{"formula": "MoGeSi", "sg": "I4mm", "case": "(110) surface, 11.6 Å film", "xc": "PET-OMat-S (machine-learned potential)", "surface energy [J/m2]": 1.67}
{"formula": "In4Ga2Se3S3", "case": "sheet", "xc": "PBEsol", "valence band maximum below the vacuum level [eV]": 6.05}
{"formula": "ordered GeS0.5Se0.5", "case": "atomically thin sheet", "xc": "HSEsol", "calculated largest spacing between adjacent energy levels near the Fermi level [eV]": 1.993, "calculated energy gap between occupied and unoccupied states [eV]": 1.993}
{"formula": "SrAgSF(100) surface", "sg": "P4/nmm", "case": "4.0 Å thick", "xc": "r2SCAN", "calculated energy gap [eV]": 1.58}
{"formula": "h-gallium telluride", "xc": "PET-OMat-S (machine-learned potential)", "remark": "doubtful: it includes the strain energy of another functional's geometry", "E_form [eV atom⁻¹]": -0.35, "lab value": "GaTe (C2/m): formation enthalpy -78 kJ/mol (298 K, calorimetry)"}
{"formula": "MgZnGa4O8", "sg": "F-43m", "case": "V(O)^0 defect (next to 3 Ga and 1 Mg), 28-atom supercell, elemental reference states", "xc": "PBE", "formation energy [eV]": 5.24}
{"formula": "Mo4GaS8", "sg": "F-43m", "xc": "PBEsol", "E_form [eV atom⁻¹]": -0.87}
{"formula": "cubic Laves phase TaCo2", "case": "Nb(Ta) defect, on 1 of 8 sublattice sites", "xc": "rSCAN", "remark": "doubtful: it includes the strain energy of another functional's geometry", "energy of substitution [eV]": 0.07}
{"formula": "monoclinic zinc tungstate", "case": "Ta(W) defect, on 1 of 4 sublattice sites", "xc": "PBE", "unit-cell parameter a [Å]": 4.732, "lattice constant b [Å]": 5.824, "unit-cell edge length c [Å]": 5.004, "average nearest-neighbor distance at the 6-coordinate dopant site [Å]": 2.023, "relative change in volume per atom [%]": 0.454}
{"formula": "LaNiBN", "sg": "P4/nmm", "case": "B(Ni)^0 defect, 32-atom supercell, elemental reference states", "xc": "MACE-MPA-0 (machine-learned potential)", "formation energy [eV]": 1.43}
{"formula": "AlInN2", "sg": "R-3m", "case": "(11-20) surface, 9.2 Å film", "xc": "r2SCAN", "remark": "doubtful: it includes the strain energy of another functional's geometry", "surface energy [J/m2]": 2.00}
{"formula": "La3Mg", "sg": "Pm-3m", "case": "(111) surface, 11.6 Å film", "xc": "optB88-vdW", "WF [eV]": 2.53}
{"formula": "α-Sr2CrO4(001) surface", "case": "12.5 Å thick", "xc": "PBE", "total magnetic moment per atom [Bohr magnetons per atom]": 0.29}
{"formula": "TaWMo", "sg": "Fmm2", "case": "(100) surface, 4.8 Å film", "xc": "PBE", "remark": "doubtful: it includes the strain energy of another functional's geometry", "surface energy [J/m2]": 3.53}
{"formula": "BaSeS(010) surface", "sg": "Cc", "case": "9.9 Å thick", "xc": "PBEsol", "conduction band minimum below the vacuum level [eV]": 3.19}
{"formula": "Ge7Si5", "sg": "P3m1", "case": "Bi(Si) defect (site 4 of 5), on 1 of 15 sublattice sites", "xc": "PBE", "unit-cell parameter a [Å]": 4.007, "unit-cell edge length c [Å]": 19.81, "average nearest-neighbor distance at the 4-coordinate dopant site [Å]": 2.733, "relative change in volume per atom [%]": 2.718}